DFT results

Tl3BiCl6 (space group P42/m), holes | HSE06+SOC | Seebeck coefficient S at T = 900 K and doping concentration 1e+18 cm⁻³: 691 uV/K | Seebeck coefficient S at T = 900 K and doping concentration 1e+19 cm⁻³: 493 uV/K | Seebeck coefficient S at T = 900 K and doping concentration 1e+20 cm⁻³: 298 uV/K | Seebeck coefficient S at T = 900 K and doping concentration 1e+21 cm⁻³: 116 uV/K
MnMoN2 (space group Pbcm) | r²SCAN | rms vibrational amplitude of N in the a direction at 298 K: 0.061 Å | b-axis RMS displacement of N at 298 K: 0.061 Å | r.m.s. amplitude of thermal vibration of N along the c-axis at T = 298 K: 0.061 Å